Simulation summary

HSE06@PBE gives Cd2ZnS2Se in P3m1 (at 4.5 GPa) a theoretical electronic band gap of 1.7 eV. sX-LDA predicts that BaPb4Te5 in Immm has a theoretical electronic band gap of 1.4 eV. r²SCAN gives Mg3CdPbSeTe4 in Cm a theoretical electronic band gap of 2.0 eV. r²SCAN gives Zr8Ir5RhPd2 in Cm a theoretical electronic band gap of 0.0 eV. r²SCAN gives Mg4SnO5 in I4 a theoretical electronic band gap of 2.9 eV. LDA gives Ba2CuO3 in Immm (ε_biax = +2.4% in the (001) plane) a theoretical electronic band gap of 0.0 eV. r²SCAN predicts that BaHf4O9 in Pmmn has a theoretical electronic band gap of 5.1 eV. DD-RSH-CAM predicts that SrGeBr6 in Fm-3m has a theoretical electronic band gap of 2.9 eV. HSE06+D3(BJ) predicts that CaSn3Zn2O6 in Cmm2 has a theoretical electronic band gap of 1.2 eV. In experiments on Cu3AsS4 (phase not stated), the band gap is 1.24 eV (298 K). PBEsol predicts that Cu3AsS4 in Pmc2_1 has a theoretical electronic band gap of 0.0 eV. Experiment gives unstrained ZnSnSb2 (chalcopyrite, I-42d) a band gap of 0.4 eV. r²SCAN predicts that chalcopyrite zinc tin antimonide (ε_biax = -1% in the (110) plane) has a theoretical electronic band gap of 0.2 eV. HSE06 gives TlSbF6 (thallium(I) hexafluoroantimonate) in R-3 a theoretical electronic band gap of 6.0 eV.